Calculated properties

InAlSe2 (C2/c)
functional: PET-MAD-S 1.6 (machine-learned potential)
VRH shear modulus G: 8.56 GPa
Hill Young's modulus E_H: 22.61 GPa
VRH Poisson's ratio: 0.321
longitudinal sound speed in the polycrystalline material: 2.661 km/s
transverse acoustic velocity v_T in polycrystalline form: 1.367 km/s
θ_D from the mean sound velocity: 151.6 K